Simulation summary

Q: What does PET-OMat-S (machine-learned potential) give for Co5GaAl4 (space group P4/mmm) (remark: without LO-TO splitting)?
A: The top optical phonon is 393 cm⁻¹.

Task: estimate the r2SCAN+rVV10 result for a neutral missing cobalt atom in intermetallic CoAl₃ (space group P3̄m1) (36-atom cell).
Answer: density of states within about 0.4 eV of the Fermi level 0.470 states/eV per atom, spin polarisation near the Fermi level -24.00 %, net spin moment of the cell 6.876 μB and largest spin moment on one atom 1.020 μB

Task: estimate the HISS result for the (111) surface plane of Cu3Au-type MnPd₃ (4.4 Å film) (remark: doubtful: it includes the strain energy of another functional's geometry).
Answer: surface energy 1.30 J/m²

Q: What does r2SCAN+rVV10 give for phosphorus substituting for oxygen in ilmenite lithium niobate (1 in 24)?
A: The net spin moment of the cell is 1 μB and the largest spin moment on one atom is 0.434 μB.

Q: What does BEEF-vdW give for germanium substituting for antimony (site 2 of 3) in Ga₆P₂AsSb₃ (space group P3m1) (1 in 9) (remark: doubtful)?
A: The substitution energy is 0.23 eV.

Q: What does r2SCAN+D3(BJ) give for a sheet of AsP3 (space group Pm) (4 layers) (remark: doubtful)?
A: The work function is 4.22 eV.

Q: What does DFT (r2SCAN) give for niobium substituting for vanadium in magnesium vanadium oxide (MgVO₃) (space group Cmcm) (1 in 8)?
A: The substitution energy is 0.45 eV.

Q: What does r2SCAN+D3(BJ)-ATM give for indium substituting for tin (4-fold site) in intermetallic Sr₂Zn₄GaSn₃ (space group P4̄m2) (1 in 12)?
A: The density of states within about 0.4 eV of the Fermi level is 0.251 states/eV per atom.

Q: What does DFT (r2SCAN) give for the neutral yttrium self-interstitial in yttrium copper selenide (Y₂CuSe) (space group P2₁/m) (32-atom cell, from the pure elements)?
A: The defect formation energy is 3.74 eV.

Task: estimate the hybrid DFT (HSE06) result for the (101̄0) surface plane of rubidium lithium chromium iodide (Rb₂LiCrI₆) (space group P3̄m1) (20.5 Å film).
Answer: largest spin moment on one atom 3.285 μB

Task: estimate the DFT (r2SCAN) result for neutral aluminum on the antimony site in InAlAsSb (space group P3m1) (36-atom cell, from the pure elements) (remark: doubtful).
Answer: defect formation energy 2.52 eV

Task: estimate the DFT (r2SCAN) result for a neutral missing palladium atom in intermetallic Pd₂Ag₇ (space group P6̄2m) (27-atom cell, Ag-rich) (remark: doubtful: a reported test of magnetic order or of stability may not show what is said of it).
Answer: defect formation energy 0.70 eV

Q: What does optPBE-vdW give for Mg3AuZn2 (space group P4/mmm)?
A: The density of states within about 0.4 eV of the Fermi level is 0.311 states/eV per atom.

Task: estimate the hybrid DFT (HSE06) result for the (100) surface plane of copper phosphide (Cu₈P) (space group I4/mmm) (3.8 Å film).
Answer: computed band gap 0.00 eV

Task: estimate the DFT-PBEsol result for neutral aluminum on the nickel site (site 2 of 5) in intermetallic Ni₁₄GaAl (space group P4/mmm) (32-atom cell).
Answer: mean outward shift of the defect site's first shell of neighbours 0.019 Å and largest shift of a host atom 0.020 Å

Q: What does hybrid DFT (HSE06) give for the (100) surface plane of intermetallic TaAl (space group I4₁/amd) (9.8 Å film)?
A: The work function is 4.56 eV.

Task: estimate the DFT-PBEsol result for CsKRb₂Ca₄As₄ (space group I4mm).
Answer: volume 34.2 Å³ per atom

Task: estimate the DFT-PBEsol result for the (110) surface of CrNi5 (space group P4/mmm) (6.9 Å film) (remark: doubtful).
Answer: work function 4.91 eV

Q: What does N12-SX give for a 2D sheet of Hf₄Se₅Te₃ (space group Pm) (1 layer) (remark: doubtful: this k-mesh is coarse for a metal)?
A: The ionization potential is 5.16 eV.

Q: What does r2SCAN+D3(BJ) give for tungsten sulfoselenide (WSeS) (space group Cm)?
A: The bulk modulus is 56 GPa.

Q: What does hybrid DFT (HSE06) give for the (100) surface of Sr2CuGaO3S (space group P4/nmm) (7.7 Å film) (remark: doubtful: it includes the strain energy of another functional's geometry)?
A: The surface energy is 0.88 J/m².

Task: estimate the DFT (r2SCAN) result for Al substituting for Ge in LaRh6Ge3As (space group P-6m2) (1 in 9).
Answer: density of states within about 0.4 eV of the Fermi level 0.376 states/eV per atom

Task: estimate the r2SCAN+SOC result for iridium monosilicide (IrSi) (space group P2₁/c) (remark: doubtful: it includes the strain energy of another functional's geometry).
Answer: energy of formation -0.64 eV per atom
As measured, IrSi (Pnma) has a formation enthalpy of -134 kJ/mol (298 K).

Q: What does DFT (r2SCAN) give for antimony substituting for bismuth in calcium bismuth oxide (Ca₄Bi₂O) (space group I4/mmm) (1 in 10)?
A: The computed widest gap near the Fermi level is 1.200 eV and the computed gap between filled and empty levels is 1.200 eV.

Q: What does DFT (LDA) give for the (110) surface of Pd2ZnIn (space group Fm-3m) (4.4 Å film)?
A: The work function is 4.74 eV.

Task: estimate the DFT-PBEsol result for intermetallic Fe₂PtCoNi₅ (space group Cm).
Answer: density of states within about 0.4 eV of the Fermi level 1.047 states/eV per atom, spin polarisation near the Fermi level -53.57 %, largest spin moment on one atom 2.793 μB and energy of mixing from Fe2PtNi6 and Fe2PtCo6 in the C2/m structure -1.114 meV/atom

Q: What does DFT (r2SCAN) give for gallium substituting for zinc (site 4 of 6) in MgZn₃S₂Se₂ (space group P3m1) (1 in 18)?
A: The lattice constant a is 3.971 Å, the lattice constant c is 25.90 Å, the mean distance from the doped site to its 4 nearest neighbours is 2.470 Å and the change in volume per atom is 0.861 %.

Task: estimate the HISS result for the (112̄0) surface plane of intermetallic V₃Ru₄Zn (space group R3̄m) (4.2 Å film).
Answer: density of states within about 0.2 eV of the Fermi level 0.484 states/eV per atom

Q: What does vdW-DF give for barium substituting for lanthanum in intermetallic La₂ScIr₄Ga₃ (space group C222) (1 in 6) (remark: doubtful: it includes the strain energy of another functional's geometry)?
A: The substitution energy is 0.95 eV.

Task: estimate the DFT (r2SCAN) result for the (100) surface plane of AcHO₂ (space group P2₁) (4.2 Å film).
Answer: ionization potential 4.73 eV

Q: What does DFT (r2SCAN) give for Ba₄Na₄SeS₃F₄ (space group I4mm) (remark: doubtful)?
A: The hole mass (harmonic mean over directions) is 1.224 m_e.

Task: estimate the DFT-PBEsol result for rhodium substituting for silver in chalcopyrite silver indium sulfide (1 in 8) (remark: doubtful).
Answer: substitution energy 1.38 eV